First-principles data

According to r²SCAN+D3(BJ)-ATM, YSi₂TaO₈ (I4̄m2) has a mean electron mass of 2.09 electron masses.

According to GGA-PBEsol, CsPbBr₃ (Pm3̄m) (on the lattice of CsPbI3) has a mean electron mass of 0.26 electron masses.

According to DFT-LDA, Ge₂Sc₂SeTe₄ (Cm) (remark: doubtful) has a mean electron mass of 0.60 electron masses.

According to GGA-PBEsol, TaNbO₅ (I4mm) has a mean electron mass of 0.39 electron masses.

According to r²SCAN, SrBaTi₂O₆ (P4/mmm) has a mean electron mass of 0.61 electron masses.

In experiments on TiO2 (anatase, I41/amd), the electron mass is 1 m_e (approximate). According to r²SCAN, TiO₂(B) has a mean electron mass of 2.12 electron masses.

Experiment gives unstrained SiC (6H, P63mc) an electron mass of 0.61 m_e. At the GGA-PBEsol level, 6H-SiC (P6₃mc) (+1% biaxial strain in the (0001) plane) shows a mean electron mass of 0.49 electron masses.

According to GGA-PBE, CuGaSiO4 (Cc) has a mean electron mass of 1.42 electron masses.

According to r²SCAN, LaAs3O9 (C2221) (on the lattice of LaP3O9) has a mean electron mass of 0.61 electron masses.

According to GGA-PBEsol, HfZr3O8 (C222) has a mean electron mass of 0.61 electron masses.

At the revPBE+D3(BJ) level, Ge₂N₂O (Cmc2₁) shows a mean electron mass of 0.34 electron masses.

At the AM05 level, K₂TlBiCl₆ (Fm3̄m) shows a mean electron mass of 0.29 electron masses.

At the GGA-PBE level, K₂Ge₂Se₅ (P2₁/m) shows a mean electron mass of 0.37 electron masses.

At the vdW-DF-cx level, GeBi2Sb2I2 (R-3m) (remark: doubtful: the gap is so narrow that the bands may be inverted) shows a mean electron mass of 0.06 electron masses.

At the MS2 level, an atomically thin sheet of Zr₂Se₃S (+3% biaxial strain in its plane) shows a mean electron mass of 0.52 electron masses.

At the PBE+D3(BJ) level, Cd₂SeS (P4̄m2) (-1% uniaxial strain along [100]) shows a mean electron mass of 0.09 electron masses.